Calculated properties

BaSrAg₄O₄ in I-4m2 / PBEsol (remark: doubtful: the cell and its end members may not have kept one structure) / energy of mixing from BaAg2O2 and SrAg2O2 in the I41/amd structure 5.447 meV/atom